Simulation summary

With r²SCAN, we obtain for the Na-Tl compound NaTl3 (I4/mmm, no. 139) a magnetic moment per atom of 0.0 μB per atom.
Calculations on VIr5 (P4/mmm) with r²SCAN yield a magnetic moment per atom of 0.0 μB per atom.